DFT results

compound, symmetry, case, functional, ionization potential [eV]
NpI3, Cmcm, "sheet, 2 layers", HSE06+D3(BJ), 6.41